Simulation summary

Calculations on oxygen vacancy in amorphous InGaZnO₄ (168-atom sample no. 7) with HSE06 + transition-state theory with r2SCAN prefactors (remark: a learned potential made the glass; not checked against measurements; corrected for the glass's own relaxation) yield a log10 of the defect's diffusivity in cm²/s (at 100 °C, Fermi level at the conduction band minimum, with trapping at charge 0) of -20.5, a log10 of the defect's diffusivity in cm²/s (at 200 °C, Fermi level at the conduction band minimum, with trapping at charge 0) of -16.3, a log10 of the defect's diffusivity in cm²/s (at 300 °C, Fermi level at the conduction band minimum, with trapping at charge 0) of -13.5 and a log10 of the defect's diffusivity in cm²/s (at 400 °C, Fermi level at the conduction band minimum, with trapping at charge 0) of -11.6. Calculations on H_i defect in amorphous Ga-Zn oxide, cation ratio Ga:Zn = 2:1 (168-atom sample no. 1) with HSE06 + transition-state theory with r2SCAN prefactors (remark: a learned potential made the glass; the activation energy is too high, to judge by measurements) yield a log10 of the defect's diffusivity in cm²/s (charge +1, at 100 °C) of -16.6, a log10 of the defect's diffusivity in cm²/s (charge +1, at 200 °C) of -13.3, a log10 of the defect's diffusivity in cm²/s (charge +1, at 300 °C) of -11.2 and a log10 of the defect's diffusivity in cm²/s (charge +1, at 400 °C) of -9.7. With DD-PBE0 + transition-state theory with r2SCAN prefactors, we obtain for an O vacancy in amorphous In-Ga-Zn oxide (In:Ga:Zn = 1:2:1) (171-atom sample no. 4) (remark: a learned potential made the glass; not checked against measurements; corrected for the glass's own relaxation) a log10 of the defect's diffusivity in cm²/s (charge +2, at 100 °C) of -27.6, a log10 of the defect's diffusivity in cm²/s (charge +2, at 200 °C) of -22.1, a log10 of the defect's diffusivity in cm²/s (charge +2, at 300 °C) of -18.5 and a log10 of the defect's diffusivity in cm²/s (charge +2, at 400 °C) of -15.9. With r2SCAN + transition-state theory, we obtain for interstitial hydrogen in amorphous indium gallium zinc oxide (In:Ga:Zn = 1:3:2) (168-atom sample no. 7) (remark: a learned potential made the glass; the activation energy is too high, to judge by measurements) a log10 of the defect's diffusivity in cm²/s (charge +1, at 100 °C) of -16.0, a log10 of the defect's diffusivity in cm²/s (charge +1, at 200 °C) of -13.0, a log10 of the defect's diffusivity in cm²/s (charge +1, at 300 °C) of -11.0 and a log10 of the defect's diffusivity in cm²/s (charge +1, at 400 °C) of -9.7.